V_O near the SiO2/Si(111) interface (2.4 Å from interface 1 in a-SiO2, coordinated by 2 Si) was studied in hybrid DFT (HSE06) (remark: one site in one model; one charge is only metastable; the carrier is trapped on other atoms nearby; its rebonding leaves an atom further out short of a bond; this method missed its lab check; includes rebonding), where its vertical level above valence band of Si (charge +1 to 0) equals 1.11 eV, its relaxation energy after the vertical transition (charge +1 to 0) equals 1.85 eV and its mass-weighted displacement ΔQ between the charge states (+1/0) equals 19.2 amu^½ Å.
a Si-site vacancy close to the interface of a HfO2/SiO2 bilayer on Si(110) (Si region, 6.5 Å from its upper (110) boundary with SiO2 (interface no. 1), 4 Si in the site's first coordination shell) was studied in hybrid DFT (HSE06) (remark: one site in one model; one charge is only metastable; a nearby site is lower; a lower state of another sort isn't counted; this method missed its lab check), where its vertical level above valence band of Si (charge +2 to +1) equals -0.07 eV, its relaxation energy after the vertical transition (charge +2 to +1) equals 0.13 eV, its vertical level above valence band of Si (charge +1 to +2) equals -0.38 eV, its relaxation energy after the vertical transition (charge +1 to +2) equals 0.18 eV and its mass-weighted displacement ΔQ between the charge states (+2/+1) equals 2.1 amu^½ Å.
a Si-site vacancy close to the interface of a Hf0.5Zr0.5O2/SiO2 bilayer on Si(001) (Si region, 7.2 Å from its upper (001) boundary with SiO2 (interface no. 1), 4 Si in the site's first coordination shell) was studied in hybrid DFT (HSE06) (remark: one site in one model; a nearby site is lower; a lower state of another sort isn't counted; the defect moves or rebonds away from this site; this method missed its lab check; includes rebonding), where its vertical level above valence band of Si (charge 0 to -1) equals 0.98 eV, its relaxation energy after the vertical transition (charge 0 to -1) equals 0.46 eV, its vertical level above valence band of Si (charge -1 to 0) equals 0.34 eV, its relaxation energy after the vertical transition (charge -1 to 0) equals 0.18 eV and its mass-weighted displacement ΔQ between the charge states (0/-1) equals 10.0 amu^½ Å.
Within hybrid DFT (HSE06), a Si vacancy near the Si3N4/Si(111) interface (1.7 Å into Si from interface 1, 4-fold Si-coordinated site) (remark: one site in one model; a metastable level; the defect moves or rebonds away from this site; this method missed its lab check) is found to have a vertical level above valence band of Si (charge +2 to +1) of 0.42 eV, a relaxation energy after the vertical transition (charge +2 to +1) of 0.29 eV, a vertical level above valence band of Si (charge +1 to +2) of -0.26 eV, a relaxation energy after the vertical transition (charge +1 to +2) of 0.39 eV and a mass-weighted displacement ΔQ between the charge states (+2/+1) of 2.0 amu^½ Å.
a Si vacancy near the interface of Si4O5N2 on Si(001) (2.1 Å into the Si from interface 1, at a site bonded to 4 Si) was studied in hybrid DFT (HSE06) (remark: one site in one model; a nearby site is lower; a lower state of another sort isn't counted; a broken-symmetry spin state; this method missed its lab check; includes rebonding), where its vertical level above valence band of Si (charge +1 to 0) equals 0.98 eV, its relaxation energy after the vertical transition (charge +1 to 0) equals 0.57 eV, its vertical level above valence band of Si (charge 0 to +1) equals -0.06 eV, its relaxation energy after the vertical transition (charge 0 to +1) equals 0.46 eV and its mass-weighted displacement ΔQ between the charge states (+1/0) equals 9.5 amu^½ Å.